{"formula": "Sc₅AsSe₅(100) surface", "sg": "C2/m", "case": "film thickness 5.7 Å", "xc": "N12", "remark": "doubtful: it includes the strain energy of another functional's geometry", "surface energy γ [J/m²]": 1.27}
{"formula": "IrPt(101̄1) surface", "sg": "R3̄m", "case": "film thickness 4.7 Å", "xc": "GGA-PBEsol", "surface energy γ [J/m²]": 2.43}
{"formula": "MgTi(101) surface", "sg": "P4/nmm", "case": "film thickness 8.2 Å", "xc": "EAM (force field)", "surface energy γ [J/m²]": 0.88}
{"formula": "GaAl4N5", "sg": "I-4", "case": "(100) surface, 7.0 Å film", "xc": "rSCAN", "remark": "doubtful: it includes the strain energy of another functional's geometry", "surface energy γ [J/m²]": 4.37}
{"formula": "Np2Rh2In", "sg": "P4/mbm", "case": "(100) surface, 3.7 Å film", "xc": "PET-OMat-S (machine-learned potential)", "surface energy γ [J/m²]": 1.28}
{"formula": "Pd5In2Ge", "sg": "Pbam", "case": "(100) surface, 5.6 Å film", "xc": "r2SCAN meta-GGA", "surface energy γ [J/m²]": 1.08}
{"formula": "Na2SrO2", "sg": "P-3m1", "case": "(11-20) surface, 11.2 Å film", "xc": "r2SCAN meta-GGA", "surface energy γ [J/m²]": 0.94}
{"formula": "ScAuSnS2Se", "sg": "Cmcm", "case": "(010) surface, 7.0 Å film", "xc": "vdW-DF2", "remark": "doubtful: it includes the strain energy of another functional's geometry", "surface energy γ [J/m²]": 0.24}
{"formula": "Ni₂ZrGe₂(100) surface", "sg": "P4/nmm", "case": "film thickness 5.7 Å", "xc": "DFT-LDA", "remark": "doubtful: it includes the strain energy of another functional's geometry", "surface energy γ [J/m²]": 1.85}
{"formula": "InGa2AlS6", "sg": "C2/c", "case": "(001) surface, 9.3 Å film", "xc": "SevenNet-l3i5+D3(BJ) (machine-learned potential)", "surface energy γ [J/m²]": 0.64}
{"formula": "Mg₂CdZnO₄(100) surface", "sg": "I4̄2m", "case": "film thickness 11.8 Å", "xc": "GGA-PBEsol", "surface energy γ [J/m²]": 2.38}
{"formula": "Ga₂SSe₂(010) surface", "sg": "Cm", "case": "film thickness 9.4 Å", "xc": "HSE06 hybrid DFT", "surface energy γ [J/m²]": 0.31}
{"formula": "Sc2RuBi", "sg": "P4/mmm", "case": "(110) surface, 9.2 Å film", "xc": "GGA-PBEsol", "surface energy γ [J/m²]": 1.30}
{"formula": "MgCuAs(112̄0) surface", "sg": "P3m1", "case": "film thickness 4.1 Å", "xc": "r2SCAN meta-GGA", "surface energy γ [J/m²]": 0.79}
{"formula": "TiV₂C₂(112̄0) surface", "sg": "R3̄m", "case": "film thickness 10.3 Å", "xc": "HSE03", "remark": "doubtful: it includes the strain energy of another functional's geometry", "surface energy γ [J/m²]": 3.56}
{"formula": "Zr4RhGa", "sg": "I422", "case": "(100) surface, 9.9 Å film", "xc": "GGA-PBEsol", "surface energy γ [J/m²]": 2.04}